Within r2SCAN+SOC, n-type conduction in calcium lanthanum tantalum nitride CaLa₂Ta₂N₆ [#139] (remark: The undoped crystal's own electrons and holes change the coefficient by 10 μV/K or more up to 10¹⁹ per cm³ at 600 K and up to 10¹⁹ at 900 K, and the second set's often at heavier doping and lower temperature too. Those values hang on the gap, and on giving electrons and holes the same relaxation time. r2SCAN usually makes a gap too narrow. HSE06 gives these bands a gap of 0.78 eV) is found to have a Seebeck coefficient at 600 K (doping 1e+18 per cm³) of -215 μV/K, a Seebeck coefficient at 600 K (doping 1e+19 per cm³) of -276 μV/K, a Seebeck coefficient at 600 K (doping 1e+20 per cm³) of -144 μV/K and a Seebeck coefficient at 600 K (doping 1e+21 per cm³) of -51 μV/K.
Within r2SCAN+SOC, electrons in La3NbO7 [Pnma] is found to have a Seebeck coefficient at 600 K (doping 1e+18 per cm³) of -723 μV/K, a Seebeck coefficient at 600 K (doping 1e+19 per cm³) of -525 μV/K, a Seebeck coefficient at 600 K (doping 1e+20 per cm³) of -327 μV/K and a Seebeck coefficient at 600 K (doping 1e+21 per cm³) of -134 μV/K.
Within r2SCAN+SOC, electrons in CaO [Pm-3m] is found to have a Seebeck coefficient at 600 K (doping 1e+18 per cm³) of -624 μV/K, a Seebeck coefficient at 600 K (doping 1e+19 per cm³) of -426 μV/K, a Seebeck coefficient at 600 K (doping 1e+20 per cm³) of -235 μV/K and a Seebeck coefficient at 600 K (doping 1e+21 per cm³) of -83 μV/K.
Within r2SCAN+SOC, hole transport in La₆Ge₃S₁₄ [#143] is found to have a Seebeck coefficient at 600 K (doping 1e+18 per cm³) of 655 μV/K, a Seebeck coefficient at 600 K (doping 1e+19 per cm³) of 456 μV/K, a Seebeck coefficient at 600 K (doping 1e+20 per cm³) of 256 μV/K and a Seebeck coefficient at 600 K (doping 1e+21 per cm³) of 39 μV/K.
Within HSE06+SOC, hole transport in magnesium cadmium oxide MgCd₄O₅ [#82] is found to have a Seebeck coefficient at 600 K (doping 1e+18 per cm³) of 788 μV/K, a Seebeck coefficient at 600 K (doping 1e+19 per cm³) of 590 μV/K, a Seebeck coefficient at 600 K (doping 1e+20 per cm³) of 392 μV/K and a Seebeck coefficient at 600 K (doping 1e+21 per cm³) of 202 μV/K.
Within r2SCAN+SOC, electrons in Pb3Zn3(TeO6)(PO4)2 [P321] is found to have a Seebeck coefficient at 600 K (doping 1e+18 per cm³) of -511 μV/K, a Seebeck coefficient at 600 K (doping 1e+19 per cm³) of -315 μV/K, a Seebeck coefficient at 600 K (doping 1e+20 per cm³) of -137 μV/K and a Seebeck coefficient at 600 K (doping 1e+21 per cm³) of -31 μV/K.
N-type conduction in chromatite (calcium chromate) was studied in HSE06+SOC, where its Seebeck coefficient at 600 K (doping 1e+18 per cm³) equals -622 μV/K, its Seebeck coefficient at 600 K (doping 1e+19 per cm³) equals -424 μV/K, its Seebeck coefficient at 600 K (doping 1e+20 per cm³) equals -232 μV/K and its Seebeck coefficient at 600 K (doping 1e+21 per cm³) equals -82 μV/K.
Hole transport in silver cadmium tin sulfide Ag₂CdSnS₄ [#6] was studied in r2SCAN+SOC (remark: The undoped crystal's own electrons and holes change the coefficient by 10 μV/K or more up to 10²⁰ per cm³ at 300 K, up to 10²⁰ at 600 K and up to 10²⁰ at 900 K, and the second set's often at heavier doping and lower temperature too. Those values, of which some even have their sign reversed, hang on the gap, and on giving electrons and holes the same relaxation time. r2SCAN can close a real gap. HSE06 gives these bands a gap of 0.41 eV), where its Seebeck coefficient at 600 K (doping 1e+18 per cm³) equals -36 μV/K, its Seebeck coefficient at 600 K (doping 1e+19 per cm³) equals -15 μV/K, its Seebeck coefficient at 600 K (doping 1e+20 per cm³) equals 126 μV/K and its Seebeck coefficient at 600 K (doping 1e+21 per cm³) equals 95 μV/K.
Within r2SCAN+SOC, n-type conduction in ZnBa₂SbN [#11] (remark: The undoped crystal's own electrons and holes change the coefficient by 10 μV/K or more up to 10¹⁸ per cm³ at 600 K and up to 10¹⁹ at 900 K, and the second set's often at heavier doping and lower temperature too. Those values, of which some even have their sign reversed, hang on the gap, and on giving electrons and holes the same relaxation time. r2SCAN usually makes a gap too narrow. HSE06 gives these bands a gap of 0.96 eV) is found to have a Seebeck coefficient at 600 K (doping 1e+18 per cm³) of -439 μV/K, a Seebeck coefficient at 600 K (doping 1e+19 per cm³) of -459 μV/K, a Seebeck coefficient at 600 K (doping 1e+20 per cm³) of -265 μV/K and a Seebeck coefficient at 600 K (doping 1e+21 per cm³) of -94 μV/K.
Within HSE06+SOC, hole transport in alpha-cristobalite silicon dioxide is found to have a Seebeck coefficient at 600 K (doping 1e+18 per cm³) of 754 μV/K, a Seebeck coefficient at 600 K (doping 1e+19 per cm³) of 556 μV/K, a Seebeck coefficient at 600 K (doping 1e+20 per cm³) of 363 μV/K and a Seebeck coefficient at 600 K (doping 1e+21 per cm³) of 200 μV/K.
Within HSE06+SOC, holes in K2B12H12 [Fm-3] (remark: The holes are so heavy that they may hop rather than move in bands, which the calculation assumes) is found to have a Seebeck coefficient at 600 K (doping 1e+18 per cm³) of 930 μV/K, a Seebeck coefficient at 600 K (doping 1e+19 per cm³) of 732 μV/K, a Seebeck coefficient at 600 K (doping 1e+20 per cm³) of 534 μV/K and a Seebeck coefficient at 600 K (doping 1e+21 per cm³) of 336 μV/K.
Within r2SCAN+SOC, hole transport in sodium indate [#166] is found to have a Seebeck coefficient at 600 K (doping 1e+18 per cm³) of 908 μV/K, a Seebeck coefficient at 600 K (doping 1e+19 per cm³) of 710 μV/K, a Seebeck coefficient at 600 K (doping 1e+20 per cm³) of 511 μV/K and a Seebeck coefficient at 600 K (doping 1e+21 per cm³) of 313 μV/K.
Within r2SCAN+SOC, holes in MgGa2Se2S2 [R-3m] is found to have a Seebeck coefficient at 600 K (doping 1e+18 per cm³) of 743 μV/K, a Seebeck coefficient at 600 K (doping 1e+19 per cm³) of 545 μV/K, a Seebeck coefficient at 600 K (doping 1e+20 per cm³) of 348 μV/K and a Seebeck coefficient at 600 K (doping 1e+21 per cm³) of 156 μV/K.
N-type conduction in barium copper thorium sulfide Ba₂Cu₂ThS₅ [#12] was studied in HSE06+SOC, where its Seebeck coefficient at 600 K (doping 1e+18 per cm³) equals -525 μV/K, its Seebeck coefficient at 600 K (doping 1e+19 per cm³) equals -329 μV/K, its Seebeck coefficient at 600 K (doping 1e+20 per cm³) equals -150 μV/K and its Seebeck coefficient at 600 K (doping 1e+21 per cm³) equals -34 μV/K.
Within r2SCAN+SOC, electrons in spinel ZnGa2O4 [Fd-3m] is found to have a Seebeck coefficient at 600 K (doping 1e+18 per cm³) of -414 μV/K, a Seebeck coefficient at 600 K (doping 1e+19 per cm³) of -222 μV/K and a Seebeck coefficient at 600 K (doping 1e+20 per cm³) of -75 μV/K.
Hole transport in calcium indium phosphide Ca₃In₂P₄ [#58] was studied in r2SCAN+SOC, where its Seebeck coefficient at 600 K (doping 1e+18 per cm³) equals 503 μV/K, its Seebeck coefficient at 600 K (doping 1e+19 per cm³) equals 311 μV/K, its Seebeck coefficient at 600 K (doping 1e+20 per cm³) equals 157 μV/K and its Seebeck coefficient at 600 K (doping 1e+21 per cm³) equals 71 μV/K.